Simulation summary

| Formula | Case | Theory | Remark | Result |
|---|---|---|---|---|
| V_O defect in amorphous In-Ga-Zn oxide, In/Ga/Zn = 3/1/2 | 168-atom sample no. 1 | HISS + transition-state theory with r2SCAN prefactors | a learned potential made the glass; not checked against measurements; corrected for the glass's own relaxation | effective activation energy of defect diffusion, charge state +2, 100 to 400 °C 1.42 eV; log₁₀(D₀ / cm² s⁻¹) for charge state +2, 100–400 °C -0.4 |
| oxygen vacancy (V_O) in amorphous InGaZnO$_{4}$ quenched at 3 K/ps | 168-atom sample no. 7 | r2SCAN + transition-state theory | a learned potential made the glass; not checked against measurements; the highest saddle's energy is only estimated | effective activation energy of defect diffusion, charge state +2, 100 to 400 °C 1.21 eV; log₁₀(D₀ / cm² s⁻¹) for charge state +2, 100–400 °C -3.2 |
| H interstitial in 3:1:1 (In:Ga:Zn) amorphous In-Ga-Zn oxide | 168-atom sample no. 4 | HSE06 + transition-state theory with r2SCAN prefactors | a learned potential made the glass; the activation energy is too high, to judge by measurements | effective activation energy of defect diffusion, charge state +1, 100 to 400 °C 1.07 eV; log₁₀(D₀ / cm² s⁻¹) for charge state +1, 100–400 °C -2.2 |
| interstitial H in amorphous In-Ga-Zn oxide (In:Ga:Zn = 1:4:1) | 174-atom sample no. 4 | HSE06 + transition-state theory with r2SCAN prefactors | a learned potential made the glass; the activation energy is too high, to judge by measurements | effective activation energy of defect diffusion, charge state +1, 100 to 400 °C 1.57 eV; log₁₀(D₀ / cm² s⁻¹) for charge state +1, 100–400 °C -1.7 |
| H interstitial defect in amorphous In$_{2}$O$_{3}$ | 180-atom sample no. 6 | HSE06 + transition-state theory with r2SCAN prefactors | a learned potential made the glass; the activation energy is too high, to judge by measurements | effective activation energy of defect diffusion, charge state +1, 100 to 400 °C 1.32 eV; log₁₀(D₀ / cm² s⁻¹) for charge state +1, 100–400 °C -1.5 |
| H interstitial in amorphous In-Ga-O (In:Ga = 1:2) | 180-atom sample no. 6 | HSE06 (relaxed in HSE06) + transition-state theory with r2SCAN prefactors | a learned potential made the glass; the activation energy is too high, to judge by measurements | effective activation energy of defect diffusion, charge state +1, 100 to 400 °C 1.16 eV; log₁₀(D₀ / cm² s⁻¹) for charge state +1, 100–400 °C -1.7 |
| interstitial H in amorphous In-Ga oxide (In:Ga = 1:1) | 180-atom sample no. 5 | HSE06 (relaxed in HSE06) + transition-state theory with r2SCAN prefactors | a learned potential made the glass; the activation energy is too high, to judge by measurements | effective activation energy of defect diffusion, charge state +1, 100 to 400 °C 1.37 eV; log₁₀(D₀ / cm² s⁻¹) for charge state +1, 100–400 °C -0.5 |
| H interstitial in 2:2:1 (In:Ga:Zn) amorphous In-Ga-Zn oxide | 168-atom sample no. 6 | DD-PBE0 + transition-state theory with r2SCAN prefactors | a learned potential made the glass; the activation energy is too high, to judge by measurements; corrected for the glass's own relaxation | effective activation energy of defect diffusion, charge state +1, 100 to 400 °C 1.25 eV; log₁₀(D₀ / cm² s⁻¹) for charge state +1, 100–400 °C -1.5 |